We ran HISS on trigonal FrAgSnF6 (P312) and found that its elastic constant C44 is 8.34 GPa, its Poisson's ratio (Hill average) is 0.350, its longitudinal speed of sound in a polycrystal is 2.497 km/s, its transverse speed of sound in a polycrystal is 1.198 km/s and its elastic Debye temperature is 141.4 K.

We ran DFT-LDA on a neutral scandium-on-yttrium antisite (site 1 of 2) in monoclinic Y3Sc2InN6 (P2/m) (24-atom supercell) and found that its computed widest gap near the Fermi level is 0.323 eV and its computed gap between filled and empty levels is 0.323 eV.

We ran DFT (PBEsol) on the (100) surface of Mg2Pd3Zn4 (C2/m) (8.3 Å film) and found that its surface energy is 1.4 J/m2.

We ran HSE06 hybrid DFT on Sn4S5 (I4/m) and found that its density of states within about 0.4 eV of the Fermi level is 0.332 states/eV per atom.

We ran r2SCAN meta-GGA on substitutional indium on the gallium site in orthorhombic YCu4Ga (Cmmm) (site fraction 1/6) and found that its lattice constant a is 5.036 Å, its lattice constant b is 8.786 Å, its lattice constant c is 4.124 Å, its mean distance from the doped site to its 8 nearest neighbours is 2.617 Å and its change in volume per atom is 1.478 %.

When a neutral titanium vacancy (14-fold site) in rhombohedral Ti7Al6 (R-3m) (titanium-rich, 52 atoms/cell) is calculated with DFT-LDA (remark: doubtful: it includes the strain energy of another functional's geometry), the formation energy is 2.5 eV.

When a neutral platinum interstitial in monoclinic PtPd3Se8 (C2/m) (36-atom supercell, elemental reference states) is calculated with PET-MAD-S 1.6 (machine-learned potential) (remark: doubtful: it includes the strain energy of another functional's geometry), the formation energy is 0.2 eV.

When the (001) monoclinic Y4CTe2 surface (C2/m) (14.6-Å-thick slab) is calculated with r2SCAN meta-GGA, the density of states within about 0.2 eV of the Fermi level is 0.581 states/eV per atom.